First-principles data

Crystal, Space group, System, Method, Result, lab value
YGeSbO6, Cm, -, HSE06, ΔHf -2.16 eV atom⁻¹, -
tetragonal CsAuBr3 perovskite, I4/mmm, -, TASK, calculated smallest vertical gap minus fundamental gap at the TASK level 0.04 eV, -
NaInO2, R-3m, -, r2SCAN+rVV10, conduction-band density of states effective mass 0.30 m_e; minimum directional electron effective mass 0.29 m_e; maximum directional electron effective mass 0.35 m_e; CB to CB+1 separation ΔE at the CBM k-point 3.96 eV; hole density-of-states effective mass 9.77 m_e; lowest hole effective mass in any crystal direction 2.16 m_e, -
bismuth niobate, No. 15, -, HSE06, total (electronic + ionic) dielectric constant 76.3, "BiNbO4 (phase not stated): static permittivity = 43 (ceramic, at microwave frequency)"
TiO2, P-31m, -, HSE06, calculated min. direct gap 3.52 eV, "TiO2 (anatase, I41/amd): smallest direct gap = 3.5 eV"
Bi₃ClO₂S₂, No. 129, -, "r2SCAN+rVV10, averaged at 300 K", avg. mh* 0.20 m_e, -
KSrBi, P4/nmm, -, r²SCAN, high-frequency relative permittivity 6.10, -
CsCuBr2, I-4m2, temperature: 300, "PET-OMAD, anharmonic (SCPH) (on a structure that the potential relaxed and DFT didn't)", "lowest static phonon frequency in the supercell at room temperature (SCPH, machine-learned potential) 21 cm⁻¹; static-limit frequency of the lowest-lying mode that doubles the unit cell, from SCPH at room temperature with a machine-learned force field 32 cm⁻¹; lowest static optical phonon frequency at Γ, if that mode is polar (SCPH, ML potential, 300 K) 56 cm⁻¹; anharmonicity metric σA (MLFF-based SCPH, T = 300 K) 0.42; vibrational contribution to the free energy at room temperature by SCPH with a machine-learned force field (MLFF) -74.9 meV/atom; dynamical stabilization temperature (SCPH, machine-learned potential) 0.0 K", -